- pristine Ru(0001), surface Ru atom (bonded to 9 Ru, and to C of the adsorbate; level with the adsorbate-free surface's top heavy atom; one of 2 alike) beside intact adsorbed C2H2, surface coverage 0.99 nm⁻²: r2SCAN+rVV10 lower end of the Ru–Ru bond-length range 2.60 Å, length of the longest ruthenium–ruthenium bond 2.74 Å, distance from surface Ru to the bonded C atom of the adsorbate 2.17 Å